Simulation summary

Within DD-PBE0 on HSE06 geometries, C substituting for Al in AlN (charge +2, spin 1/2, about Cs symmetry, nucleus: Al with 4 N at 1.85 to 2.04 Å, 5.15 Å from the atom with the most spin, mean of 2 alike) is found to have a quadrupole coupling eQVzz/h of ²⁷Al of 12.5 MHz and a net spin on the atom (in its Voronoi cell) of 0.000 electrons.

An Al vacancy defect in corundum (Al2O3) (charge 0, spin 3/2, about C3 symmetry, nucleus: Al with 6 O at 1.85 to 1.97 Å, 4.0 Å from the atom with the most spin, mean of 3 alike) was studied in DFT-HSE06 (remark: the ground state is unsure), where its quadrupole coupling eQVzz/h of ²⁷Al equals 2.72 MHz, its field-gradient asymmetry η equals 0.71, its net spin on the atom (in its Voronoi cell) equals 0.006 electrons, its net s spin on the atom (in its PAW sphere) equals 0.001 electrons, its net p spin on the atom (in its PAW sphere) equals 0.003 electrons and its net d spin on the atom (in its PAW sphere) equals 0.002 electrons.